r2SCAN ΔSCF on r2SCAN+rVV10 geometries predicts that a surface Ru atom (bonded to 6 Al and 4 Ru, and to Cl and Mo of the adsorbate; 0.2 Å above the adsorbate-free surface's top heavy atom) beside reacted MoOCl4 (split into Cl3MoO (on Al and Ru) and Cl (on Al and Ru)) on bare RuAl(110) (coverage 1.00 per nm²) (remark: its lab check passed, but had no case like this; other products may be lower) has a ruthenium 3d5/2 core-electron binding energy shift (ΔCEBE) from the same level in the substrate of 0.23 eV, a ΔBE_initial(Ru 3d5/2) vs. substrate peak of 0.30 eV and a final-state relaxation term in BE(Ru 3d5/2) − BE(substrate Ru 3d5/2) of -0.07 eV.